TiIrCuGa (space group #216) | WC | enthalpy of formation -0.5 eV per atom
D022 TiAl3 (space group I4/mmm) | vdW-DF (remark: doubtful: it includes the strain energy of another functional's geometry) | enthalpy of formation -0.4 eV per atom [lab value: formation enthalpy -142.3 kJ/mol (γ)]